DFT results

optB86b-vdW predicts that monoclinic Hg$_{2}$TlAlCl$_{4}$ (Cm, no. 8) has a calculated E$_{g}$ of 1.72 eV.

MACE-MPA-0 (machine-learned potential) gives trigonal Ca$_{2}$SnTe$_{3}$ (P-3m1, no. 164) a G$_{Hill}$ of 23.37 GPa, a Hill Young's modulus E$_{H}$ of 57.85 GPa, an elastic stiffness c11 of 64.78 GPa, an elastic stiffness c12 of 17.72 GPa, an elastic stiffness c13 of 25.95 GPa and an elastic stiffness c33 of 62.47 GPa.

r2SCAN predicts that orthorhombic Ni$_{5}$Cu$_{2}$ (Immm, no. 71) has a mean atomic volume of 10.8 Å3/atom.

HSE12 gives orthorhombic MnBAsO (Pmc2$_{1}$, no. 26) (under 12 GPa) a net magnetic moment μ of 0.04 μB per atom.